Simulation summary

- oxidative addition Pt(CH3)2(g) + HBr(g) → PtH(CH3)2Br(g): CCSD(T)//ωB97X-D3(BJ) (remark: the same calculation in ωB97M-V missed its lab check on transition metals' reaction enthalpies; the path may end in a higher isomer of the product) ΔH_r(T = 298 K) -121.7 kJ mol⁻¹
- gas-phase reaction TaBr2Cl3 + HCl → TaBrCl4 + HBr: r2SCAN-D4//ωB97X-D3(BJ) (remark: the same calculation in ωB97M-V missed its lab check on transition metals' reaction enthalpies) ΔH_r(T = 298 K) -3.4 kJ mol⁻¹